Computed values

compound & symmetry & theory & result \\
\hline
tetragonal Ni4Y2AsP3 & P-4m2 & DFT-r2SCAN & shear elastic modulus 63.8 GPa; tensile modulus 168 GPa; Poisson's ratio 0.31; density ρ 6.61 g/cc; hydrostatic bulk modulus 149 GPa; universal anisotropic index 0.25 \\
monoclinic SrFe2P2O8 & P21/c & r²SCAN+U & minimum P–O interatomic distance 1.53 Å; minimum Fe–O interatomic distance 2.03 Å; minimum Sr–O interatomic distance 2.47 Å \\
triclinic C18H28CoF6O6 & P-1 & r²SCAN+rVV10 & Co 3d electron count per atom (filled states) 7.2; centroid of the occupied Co 3d PDOS (E_VBM = 0) -1.95 eV; H 1s electron count per atom (filled states) 0.6; centroid of the occupied H 1s PDOS (E_VBM = 0) -5.71 eV; C 2p electron count per atom (filled states) 2.6; centroid of the occupied C 2p PDOS (E_VBM = 0) -5.93 eV \\
cubic NiV6Si & Pm-3 & DFT-r2SCAN & formation enthalpy -0.3 eV/atom \\
orthorhombic Ga4Cu4Zr3 & Immm & DFT-r2SCAN & formation enthalpy -0.5 eV/atom \\
monoclinic SnZnCsBr5 & C2/c & r²SCAN+rVV10 & absolute value of eQV_zz/h at the zinc nucleus 3.99 MHz; position of the highest-frequency peak in the zinc NQR spectrum 1.20 MHz; principal component of the electric field gradient at the tin site -10.7 ×10²¹ V/m²; asymmetry parameter η of the Sn EFG tensor 0.24 \\
BaPd5Sb2 & Immm & DFT-r2SCAN & ε″ (interband, 3 eV) 8.6; ε″ (interband, 5 eV) 5.5 \\
orthorhombic Ta3O8 & Pmma & DFT-r2SCAN & minimum Ta–O interatomic distance 1.90 Å \\
NaTl2TiCl6 & P-1 & r²SCAN+U+rVV10 & Tl 6s electron count per atom (filled states) 2.0; centroid of the occupied Tl 6s PDOS (E_VBM = 0) -4.06 eV; Tl 6p electron count per atom (filled states) 0.7; Ti 3d electron count per atom (filled states) 2.4; centroid of the occupied Ti 3d PDOS (E_VBM = 0) -2.64 eV; Cl 3p electron count per atom (filled states) 5.5 \\
monoclinic CuCeSrSe4 & P21/m & r²SCAN+rVV10 & cell volume per atom 24 Å³ per atom \\
monoclinic neodymium iodate (Nd(IO3)3) & P21/c & DFT-r2SCAN & energy separation ΔE to the next valence band 0.00 eV \\
Ti2Ru3Sb2 & R3m & DFT-HSE06 & calculated minimum direct energy gap 1.42 eV; calculated SOC-corrected band gap 1.10 eV; calculated minimum direct band gap with spin-orbit coupling 1.40 eV \\
tetragonal Sn2AgMg & P4/mmm & DFT-r2SCAN & minimum Ag–Sn interatomic distance 3.14 Å; minimum Mg–Sn interatomic distance 3.14 Å \\
LaMg3Ir & P21/m & DFT-r2SCAN & (ρλ)_max (worst transport axis) 28.9 ×10⁻¹⁶ Ω m² \\
monoclinic Np2ScBa3O9 & Cm & DFT-r2SCAN & N_V (300 K) 6e+20 cm^-3; VB1–VB2 splitting in the spin channel of the VBM 0.01 eV; splitting between the highest spin-up and highest spin-down valence states 0.29 eV \\
monoclinic Pd8Mn2Ti & C2/m & DFT-r2SCAN & bulk modulus K 167 GPa \\
monoclinic Cu3As4O6F6 & Cm & DFT-r2SCAN & formation enthalpy -1.5 eV/atom \\
tetragonal ordered Ba0.5Sr0.5Te2 & P4/nbm & r²SCAN+rVV10 & shear elastic modulus 20.5 GPa; tensile modulus 51.4 GPa; Poisson's ratio 0.26; density ρ 5.58 g/cc; hydrostatic bulk modulus 34.8 GPa; universal anisotropic index 0.83 \\
monoclinic Dy2TbK3O6 & C2/m & DFT-r2SCAN & CBM effective mass 0.67 m_0 \\
rhombohedral AlZn2Au4Y & R-3m & DFT-r2SCAN & reflectance trough wavelength 580 nm; reflectance at the dip 63 % \\
orthorhombic CdAg2SiTe2Se2 & Fmm2 & DFT-HSE06 & calculated minimum direct energy gap 1.03 eV; calculated SOC-corrected band gap 0.89 eV; calculated minimum direct band gap with spin-orbit coupling 0.94 eV \\
monoclinic PtMg2Sr2 & C2/c & DFT-r2SCAN & ε″ (interband, 3 eV) 5.7; ε″ (interband, 5 eV) 2.6 \\
monoclinic IrV9 & C2/m & DFT-r2SCAN & unscreened Drude plasma frequency ħω_p 4.79 eV; lowest principal unscreened plasma frequency 4.52 eV; first (lowest) plasmon energy 10.89 eV; plasmonic figure of merit −ε′/ε″ at 633 nm 0.06; total solar absorptance of an opaque surface 36 %; visible light transmittance of a 10 nm film 17 % \\
tetragonal AuCuPd6 & P4/mmm & DFT-r2SCAN & Pd-site μ_spin magnitude (incl. SOC) 0.18 μ_B; total spin magnetic moment with spin-orbit coupling 1.04 μB per formula unit \\